Calculations on NiRbIO6 (P312) (temperature: 300, grain: 50) with Boltzmann equation in PET-MAD, on a structure that the potential relaxed and DFT didn't yield an average lattice thermal conductivity at 300 K for a grain size of 50 nm (BTE, machine-learning potential) of 5.13 W/mK.
With Boltzmann equation in PET-OMat, on a structure that the potential relaxed and DFT didn't, we obtain for VPt2O6 (I4/m) (temperature: 300, grain: 50) an average lattice thermal conductivity at 300 K for a grain size of 50 nm (BTE, machine-learning potential) of 6.90 W/mK.
Calculations on CdCu3O4 (Pm-3n) (temperature: 300, grain: 50) with Boltzmann equation in PET-OMat, on a structure that the potential relaxed and DFT didn't yield an average lattice thermal conductivity at 300 K for a grain size of 50 nm (BTE, machine-learning potential) of 4.01 W/mK.
Calculations on SrAs (P-62m) (temperature: 300, grain: 50) with Boltzmann equation in PET-MAD, on a structure that the potential relaxed and DFT didn't yield an average lattice thermal conductivity at 300 K for a grain size of 50 nm (BTE, machine-learning potential) of 2.20 W/mK.
With Boltzmann equation in PET-MAD, on a structure that the potential relaxed and DFT didn't, we obtain for BaFe2Ir2Sb12 (C2/m) (temperature: 300, grain: 50) an average lattice thermal conductivity at 300 K for a grain size of 50 nm (BTE, machine-learning potential) of 3.23 W/mK.
With Boltzmann equation in PET-OMat, on a structure that the potential relaxed and DFT didn't, we obtain for AuFe2NaO4 (P-3m1) (temperature: 300, grain: 50) an average lattice thermal conductivity at 300 K for a grain size of 50 nm (BTE, machine-learning potential) of 6.10 W/mK.
With Boltzmann equation in PET-OMat, on a structure that the potential relaxed and DFT didn't, we obtain for CdFe2O4 (Fd-3m) (temperature: 300, grain: 50) an average lattice thermal conductivity at 300 K for a grain size of 50 nm (BTE, machine-learning potential) of 4.68 W/mK.
Calculations on PtCuO2 (Pmna) (temperature: 300, grain: 50) with Boltzmann equation in PET-OMat, on a structure that the potential relaxed and DFT didn't yield an average lattice thermal conductivity at 300 K for a grain size of 50 nm (BTE, machine-learning potential) of 9.83 W/mK.
Calculations on Ru4KSb9Te3 (R3) (temperature: 300, grain: 50) with Boltzmann equation in PET-MAD, on a structure that the potential relaxed and DFT didn't yield an average lattice thermal conductivity at 300 K for a grain size of 50 nm (BTE, machine-learning potential) of 2.90 W/mK.
Calculations on GaAuO2 (R-3m) (temperature: 300, grain: 50) with Boltzmann equation in PET-MAD, on a structure that the potential relaxed and DFT didn't yield an average lattice thermal conductivity at 300 K for a grain size of 50 nm (BTE, machine-learning potential) of 10.21 W/mK.
Calculations on Cu6PbO8 (Fm-3m) (temperature: 300, grain: 50) with Boltzmann equation in PET-OMat, on a structure that the potential relaxed and DFT didn't yield an average lattice thermal conductivity at 300 K for a grain size of 50 nm (BTE, machine-learning potential) of 4.65 W/mK.
Calculations on AgGaSi2AsP3 (P1) (temperature: 300, grain: 50) with Boltzmann equation in PET-MAD, on a structure that the potential relaxed and DFT didn't yield an average lattice thermal conductivity at 300 K for a grain size of 50 nm (BTE, machine-learning potential) of 2.96 W/mK.
With Boltzmann equation in PET-OMat, on a structure that the potential relaxed and DFT didn't, we obtain for HgCuO2 (C2/m) (temperature: 300, grain: 50) an average lattice thermal conductivity at 300 K for a grain size of 50 nm (BTE, machine-learning potential) of 6.00 W/mK.